| crystal | case | functional | remark | adsorption energy relative to that on the clean surface (positive = destabilized) [eV] |
|---|---|---|---|---|
| NH3 adsorbed on the (10-15) face of ruthenium already covered with 1.8 cyclopentadienyl ligands per square nanometer | A = 1.69 nm² | rev-vdW-DF2 | this method missed its lab check on clean surfaces; the clean surface's cell may differ in width | 0.30 |
| CoCp(CO)2 adsorbed on Si-terminated CoSi2(111) precovered with 6.1 I per nm² | A = 1.49 nm² | r2SCAN+rVV10//rev-vdW-DF2 | the same calculation in rev-vdW-DF2 missed its lab check on clean surfaces; the search may have missed a lower arrangement of the layer; it binds differently on the clean surface | 1.04 |